Calculated properties

With r2SCAN, we obtain for Cu1 H1 Mg1 Pd2 (P4/mmm) a ρλ along the worst axis of 29.3 ×10⁻¹⁶ Ω m².
Calculations on Ta2CSeS (P3m1) with r²SCAN+rVV10 yield a ρλ along the worst axis of 456 ×10⁻¹⁶ Ω m².